Computed values

crystal & symmetry & case & method & remark & result \\
\hline
Au & Fm$\bar{3}$m, #225 & Pt_Au at the ISF on the (111) plane & r2SCAN (VASP) & this method missed its lab check & Δγ per 1% of sites (dilute random solution estimate) 3.1 mJ/m² \\
Cu & Fm$\bar{3}$m, #225 & Pb_Cu at the (111) extrinsic stacking fault & r2SCAN & this method missed its lab check & Δγ per 1% of sites (dilute random solution estimate) -8.1 mJ/m² \\
Ru & Fm$\bar{3}$m, #225 & Ge_Ru at the ISF on the (111) plane & r2SCAN (VASP) & this method missed its lab check; the reference site may not be converged & Δγ per 1% of sites (dilute random solution estimate) 25.0 mJ/m² \\
Pt & Fm-3m & Bi on Pt's site at the coherent twin boundary on (111) & r2SCAN & this method missed its lab check & Δγ per 1% of sites (dilute random solution estimate) -6.8 mJ/m² \\
Rh & Fm$\bar{3}$m, #225 & Sn_Rh at the ISF on the (111) plane & r2SCAN & this method missed its lab check & Δγ per 1% of sites (dilute random solution estimate) -8.7 mJ/m² \\
Ir & Fm$\bar{3}$m, #225 & Cd_Ir at the ISF on the (111) plane & r2SCAN & this method missed its lab check & Δγ per 1% of sites (dilute random solution estimate) -19.1 mJ/m² \\
Al & Fm$\bar{3}$m, #225 & Ni replacing Al at the coherent twin interface with (111) twin plane & r2SCAN (VASP) & this method missed its lab check & Δγ per 1% of sites (dilute random solution estimate) 3.5 mJ/m² \\
AlSb & F$\bar{4}$3m, #216 & As_Sb at the ISF on the (111) plane, q = 0 & r2SCAN (VASP) & not checked against measurements; no larger than its uncertainty & change in the fault energy per 1% of sites (of the Sb sites, estimated for a dilute random solution) 0.0 mJ/m² \\
Ge & P63/mmc & Si on Ge's site at the I3 (T2) stacking fault on (0001), charge 0 & r2SCAN (VASP) & not checked against measurements; no larger than its uncertainty & Δγ per 1% of sites (dilute random solution estimate) 0.3 mJ/m² \\
Ag & Fm$\bar{3}$m, #225 & Ni_Ag at the ISF on the (111) plane & r2SCAN & this method missed its lab check & Δγ per 1% of sites (dilute random solution estimate) 1.4 mJ/m² \\
GaP & F$\bar{4}$3m, #216 & Sb_P at the ISF on the (111) plane, q = 0 & r2SCAN (VASP) & not checked against measurements; no larger than its uncertainty & change in the fault energy per 1% of sites (of the P sites, estimated for a dilute random solution) -0.1 mJ/m² \\
InSb & F$\bar{4}$3m, #216 & P_Sb at the ISF on the (111) plane, q = 0 & r2SCAN (VASP) & not checked against measurements; no larger than its uncertainty & change in the fault energy per 1% of sites (of the Sb sites, estimated for a dilute random solution) 0.0 mJ/m² \\
Re & P6$_3$/mmc, #194 & yttrium on a rhenium site at an I2-type (0001) stacking fault & r2SCAN & this method missed its lab check & Δγ per 1% of sites (dilute random solution estimate) -69.3 mJ/m² \\
Zr & P63/mmc & Bi on Zr's site at the I2 stacking fault on (0001) & r2SCAN & this method missed its lab check & Δγ per 1% of sites (dilute random solution estimate) -27.0 mJ/m² \\
Hf & P63/mmc & In on Hf's site at the I2 stacking fault on (0001) & r2SCAN & this method missed its lab check & Δγ per 1% of sites (dilute random solution estimate) -24.7 mJ/m² \\
GaAs & F-43m & Sb on As's site at the intrinsic stacking fault on (111), charge 0 & r2SCAN (VASP) & not checked against measurements; no larger than its uncertainty & change in the fault energy per 1% of sites (of the As sites, estimated for a dilute random solution) -0.1 mJ/m² \\
Os & P63/mmc & W on Os's site at the I2 stacking fault on (0001) & r2SCAN & this method missed its lab check; the reference site may not be converged & Δγ per 1% of sites (dilute random solution estimate) -1.7 mJ/m² \\